optB86b-vdW predicts that Lu4Si3GeS4 (space group I-42m) has a DOS within ~0.4 eV of EF of 0.284 states/eV per atom. HSE06 hybrid DFT gives ZrTiAs (zirconium titanium arsenide) (space group I4/mmm) a DOS within ~0.4 eV of EF of 0.424 states/eV per atom. DFT (PBEsol) gives FeCoGe4 (iron cobalt germanide) (space group Cmmm) a DOS within ~0.4 eV of EF of 0.498 states/eV per atom, a spin polarisation in the vicinity of the Fermi level of 9.15 % and a largest atomic spin magnetic moment of 0.258 Bohr magnetons. PBEsol+D3(BJ) gives Ag4BC (space group P4/mmm) a DOS within ~0.4 eV of EF of 0.477 states/eV per atom.